{"formula": "Ag2PSe4", "sg": "Cmcm", "xc": "r2SCAN", "mean on site force constant (Ag) [N/m]": 40, "mean on site force constant (P) [N/m]": 233, "mean on site force constant (Se) [N/m]": 100}
{"formula": "La2O4Pt", "sg": "Cmce, orthorhombic", "xc": "r2SCAN", "mean on site force constant (La) [N/m]": 209, "mean on site force constant (Pt) [N/m]": 283, "mean on site force constant (O) [N/m]": 152}
{"formula": "ZnMoF6", "sg": "R-3", "xc": "r2SCAN+U", "mean on site force constant (Zn) [N/m]": 165, "mean on site force constant (Mo) [N/m]": 584, "mean on site force constant (F) [N/m]": 119}
{"formula": "Al2MgSe4", "sg": "R-3m, rhombohedral", "xc": "r2SCAN+rVV10", "mean on site force constant (Mg) [N/m]": 88, "mean on site force constant (Al) [N/m]": 164, "mean on site force constant (Se) [N/m]": 128}
{"formula": "dilithium peroxide", "sg": "P42/mnm, tetragonal", "xc": "r2SCAN", "mean on site force constant (Li) [N/m]": 91, "mean on site force constant (O) [N/m]": 200}
{"formula": "Ba3Al2N4", "sg": "Pnna", "xc": "r2SCAN", "mean on site force constant (Ba) [N/m]": 93, "mean on site force constant (Al) [N/m]": 308, "mean on site force constant (N) [N/m]": 178}
{"formula": "HP2-silicon(IV) sulfide", "xc": "r2SCAN", "mean on site force constant (Si) [N/m]": 309, "mean on site force constant (S) [N/m]": 180}
{"formula": "CuInSe3Zr", "sg": "Cmcm, orthorhombic", "xc": "r2SCAN", "mean on site force constant (Cu) [N/m]": 72, "mean on site force constant (In) [N/m]": 15, "mean on site force constant (Zr) [N/m]": 116, "mean on site force constant (Se) [N/m]": 104}
{"formula": "Ba3OSi", "sg": "Pnma, orthorhombic", "xc": "r2SCAN+rVV10", "mean on site force constant (Ba) [N/m]": 62, "mean on site force constant (Si) [N/m]": 50, "mean on site force constant (O) [N/m]": 58}
{"formula": "aluminium nitride", "sg": "F-43m, cubic", "xc": "r2SCAN", "mean on site force constant (Al) [N/m]": 353, "mean on site force constant (N) [N/m]": 347}
{"formula": "nickel subsulphide", "sg": "R32, rhombohedral", "xc": "r2SCAN", "mean on site force constant (Ni) [N/m]": 157, "mean on site force constant (S) [N/m]": 178}
{"formula": "CoMgO12P4", "sg": "C2/c, monoclinic", "xc": "r2SCAN+U", "mean on site force constant (Mg) [N/m]": 156, "mean on site force constant (Co) [N/m]": 186, "mean on site force constant (P) [N/m]": 1044, "mean on site force constant (O) [N/m]": 401}